Bi2GaZr3Hf3 in P-62m, #189, (10-10) surface, 6.6 Å thick; r²SCAN; work function: 3.74 eV
ordered AlP0.25As0.375Sb0.375 in Cm, #8, neutral V_As center (site 2 of 3), 32-atom supercell, referenced to the pure elements; PBEsol; defect formation energy: 3.56 eV
Ga2AuPdCa, slab cut parallel to the (100) plane, about 8 Å thick, orientation given in the ordered crystal's axes, with copper in place of the outermost gold; HSE06; calculated band gap: 0.00 eV
Hf4Se in I-42d, #122; r²SCAN; volume: 21.2 Å³/atom
SbI3Cl8 in P-1, #2, Se_I center (next to 2 I), dopant: Se, 11.1%; rev-vdW-DF2 (remark: doubtful); calculated widest gap near the Fermi level: 0.493 eV
Ga9ZrSc2 in P4/mmm, #123, neutral C_i center, cell size N_atoms = 48; SG4; density of states within about 0.4 eV of the Fermi level: 0.358 states/eV per atom
RhLaLiSi2 in F222, #22; r²SCAN+SOC; volume: 17.8 Å³/atom
ZnTa8, slab cut parallel to the (110) plane, thickness ~14 Å, Ti replacing the outermost Ta atoms; HSE06; calculated band gap: 0.00 eV
Mo4WNb3 in P4/mmm, #123, Ta_Mo center (8-fold site), dopant: Ta, 25%; HSE12s; density of states within about 0.4 eV of the Fermi level: 0.627 states/eV per atom
Ni3Pd2PtFe4 in P4mm, #99, (1 1 0) surface, 5.5 Å thick; PET-OMat-S (machine-learned potential); surface energy: 2.03 J/m2
VWMoSe6 in Cm, #8; vdW-DF2 (remark: doubtful: it includes the strain energy of another functional's geometry); energy of mixing from Mo2VSe6 and W2VSe6 in the Cm structure: -11.70 meV/atom
SnFe, slab cut parallel to the (10-11) plane, with a thickness of about 8 Å; PBEsol; net moment: 1.05 μB/atom
VRb2Cl5Br in I4mm, #107, Ta_V center, 1-in-4 replacement; SCAN+rVV10; density of states within about 0.4 eV of the Fermi level: 0.222 states/eV per atom; spin polarisation near the Fermi level: 99.93 %; net spin moment of the cell: 4 μB; largest spin moment on one atom: 1.440 μB
HgAg2Pd4Ta2 in Cm, #8; PBEsol; calculated band gap: 0.00 eV
HfMgAs2, slab cut parallel to the (11-20) plane, about 8 Å thick, orientation given in the ordered crystal's axes, with antimony in place of the outermost arsenic; PBEsol; calculated band gap: 0.00 eV
BeZn4S3Te2 in R3m; HSE06; calculated band gap: 1.38 eV
PdNb in P4/mmm, #123; PBEsol; bulk modulus: 215 GPa
Ti2Ge in I4/mcm, #140, (1 0 1) surface, 3.9 Å thick; SCAN+rVV10; density of states within about 0.2 eV of the Fermi level: 1.266 states/eV per atom
ordered ZnW0.5Mo0.5N2 in P-6m2, #187, (11-20) surface, 5.8 Å thick; PET-OMat-S (machine-learned potential); surface energy: 1.95 J/m2
Sn4Ni2Co in C2/m, #12, (1 1 0) surface, 7.6 Å thick; HSE03; calculated band gap: 0.00 eV
ErHCl in R-3m, #166; HSE06+D3(BJ); net moment: 1.01 μB/atom
Cu2Au5Mn in Pbam, #55, neutral V_Au center (site 2 of 3), 32-atom supercell, referenced to the pure elements; PBEsol; defect formation energy: 0.91 eV
Ga4AgSr2Ge3 in C222, #21, Si_Ga center (site 2 of 3), 1-in-12 replacement; BEEF-vdW; density of states within about 0.4 eV of the Fermi level: 0.340 states/eV per atom
SnReS4 in Pmma, sheet, 2 layers; rev-vdW-DF2; calculated band gap: 0.00 eV
L12 Al3Zr in Pm-3m, #221; r²SCAN; density of states within about 0.2 eV of the Fermi level: 0.436 states/eV per atom; mean Fermi velocity: 7.483 10⁵ m/s
ZnIr2Sn2 in P-3m1, neutral Ir-on-Zn antisite, 30-atom cell; r²SCAN; density of states within about 0.4 eV of the Fermi level: 0.410 states/eV per atom
Au2Pd3Sr in P6/mmm, #191, Ba_Sr center, 1-in-6 replacement; PBEsol; density of states within about 0.4 eV of the Fermi level: 0.594 states/eV per atom
SnInAu2, slab cut parallel to the (100) plane, approximately 8 Å in thickness, {11-20}-oriented in the parent hexagonal frame, bismuth in place of the outermost indium; PBEsol; work function: 4.42 eV
In2CoSc3 in P4/mmm, #123, (1 1 0) surface, 9.0 Å thick; vdW-DF2; work function: 3.49 eV
ZnCa5O6 in C2/m, #12, (0 1 0) surface, 5.0 Å thick; LDA; electron affinity: 2.15 eV
Sn2Mg in C2/m, #12, (1 1 0) surface, 6.1 Å thick; r²SCAN; density of states within about 0.2 eV of the Fermi level: 0.312 states/eV per atom
ordered Hf1.5Zr0.5Mn in P4/mmm, #123, neutral Mn_Hf center (14-fold site), cell size N_atoms = 24; MS-B86bl (remark: doubtful); density of states within about 0.4 eV of the Fermi level: 1.035 states/eV per atom; spin polarisation near the Fermi level: -24.93 %; net spin moment of the cell: 0.693 μB; largest spin moment on one atom: 3.370 μB